compound & symmetry & theory & remark & energetic preference for ferromagnetism over the lowest-lying alternative ordering [meV per magnetic atom] \\
\hline
AlZnFe$_3$B$_3$ & Cmcm & r2SCAN & the magnetic order is undecided & 2 \\
Ir$_2$Ca$_2$I & P-6m2 & r2SCAN & the magnetic order is undecided & 1 \\
Cd$_2$Rh$_2$U & I4/mmm & r2SCAN & the magnetic order is undecided & 1 \\
AlCr$_3$B$_4$ & Pmmm & r2SCAN & the magnetic order is undecided & -1 \\
FePt7O16 & P-1 & r2SCAN & the magnetic order is undecided & -1 \\